First-principles data

## on Ir(211), the step SiHOC(CH3)(CHC(CH3)(O))(a) → acac(a) + SiH(a), acac: acetylacetonate
rev-vdW-DF2 results
remark: not checked against measurements
ΔE_rxn (species adsorbed separately): -0.57 eV

## surface dissociation step OSiO* + * → SiO* + O* on Al/Sc-terminated Al3Sc(111)
optB88-vdW//rev-vdW-DF2 results
remark: not checked against measurements
ΔE_rxn (species adsorbed separately): -0.24 eV

## the reaction H2* → 2 H* on Mo/Si-terminated tetragonal MoSi2(110)
rev-vdW-DF2 results
remark: not checked against measurements
ΔE_rxn (species adsorbed separately): 0.14 eV

## elementary step NH2* + * → NH* + H* on NbSi2(10-12) with Si termination
optB88-vdW//rev-vdW-DF2 results
remark: not checked against measurements; the surface itself rearranges
ΔE_rxn (species adsorbed separately): -0.27 eV

## elementary step CH2CC* + O* → CHCC* + OH* on Ru(0001)
RPBE//rev-vdW-DF2 results
remark: not checked against measurements
ΔE_rxn (species adsorbed separately): 0.79 eV

## 2×1-reconstructed Si(001), otherwise Br-terminated, reaction BH3(g) → BH2* + H* (dissociative adsorption) at the two atoms of one dimer (bare Si and bare Si), 2.36 nm² cell
RPBE//r2SCAN+rVV10 results
remark: not checked against measurements
reaction energy relative to the separated reactants: -1.66 eV

## hydroxylated monoclinic ZrO2(-111) surface with a bridging OH density of 4.5 nm⁻², reaction O-H* + O-Hf(NEtMe)3* → (O)2Hf(NEtMe)2* + HNEtMe (later ligand exchange; following O-H* + Hf(NEtMe)4 → O-Hf(NEtMe)3* + HNEtMe; the grafted Hf is bonded to two O of the surface), 1.33 nm² cell
rev-vdW-DF2//r2SCAN+rVV10 results
remark: not checked against measurements
overall reaction energy to separated products, best site found: 0.72 eV
energy change of reaction up to the adsorbed products: 0.71 eV

## the reaction cyclo[C(CCH2)CHCHCHCH]* → cyclo[C(C)CHCHCHCH]* + CH2* on Ni-terminated δ-Ni2Si(100) (axes b < a < c)
rev-vdW-DF2 results
remark: not checked against measurements
ΔE_rxn (species adsorbed separately): 0.80 eV

## the reaction Ni(Cp)* → Ni(cyclo[CCHCHCHCH])* + H* on Al/Ni-terminated NiAl(110) precovered with 3.2 I per nm², 0.94 nm² cell
r2SCAN+rVV10//rev-vdW-DF2 results
remark: this method puts whole depositions too far uphill
ΔE_rxn (species adsorbed separately): 0.90 eV

## bare Mo(110), reaction PhCOOH → C7H5O2* + H* (by C-H scission; PhCOOH = benzoic acid), 1.12 nm² cell
r2SCAN+rVV10 results
remark: not checked against measurements
E(adsorbed products) − E(separated reactants): -4.17 eV

## the reaction Rh(CH2CHCH2)2* + O* → Rh(CH2CHCH2)(CH2CHCH)* + OH* on Rh(111)
optB88-vdW//rev-vdW-DF2 results
remark: this method puts whole depositions too far uphill
ΔE_rxn (species adsorbed separately): -0.15 eV

## dissociation of adsorbed CH3NH into adsorbed CH3N and an adsorbed H atom on Si-terminated IrSi(011) (axes b < a < c)
RPBE//rev-vdW-DF2 results
remark: not checked against measurements
ΔE_rxn (species adsorbed separately): 1.29 eV

## a-SiO2 (4.1 OH/nm²), reaction O-H* + HfCp2Cl2 → O-Hf(C5H5)2Cl* + HCl (HfCp2Cl2 = dichlorobis(cyclopentadienyl)hafnium) at a full inhibitor layer of bis(dimethylamino)dimethylsilane (bound by SiMe2(NMe2)2 + H* → SiC4H12N* + C2H7N; 2.1 per nm²), 1.45 nm² cell
HSE06-D3(BJ)//r2SCAN+rVV10 results
remark: not checked against measurements; one patch of a glass that a learned potential made; the slab has a lower form
E(adsorbed products) − E(separated reactants): 0.95 eV
reaction energy from the separated reactants to the separated products: 1.10 eV

## reaction Al(C2H5)2* + CuCl* → Al(C2H5)2Cl* + Cu* on the Al-terminated θ-CuAl2(001) surface
rev-vdW-DF2 results
remark: this method puts whole depositions too far uphill; the surface itself rearranges
ΔE_rxn (species adsorbed separately): -0.30 eV

## Al(CH3)* + H* → Al* + CH4* on the Co(0001) surface
RPBE//rev-vdW-DF2 results
remark: this method puts whole depositions too far uphill
ΔE_rxn (species adsorbed separately): 0.74 eV

## the reaction acac* → CH3C(O)CHC(CH2)O* + H* on Ni(111), acac: acetylacetonate
rev-vdW-DF2 results
remark: not checked against measurements
ΔE_rxn (species adsorbed separately): -0.05 eV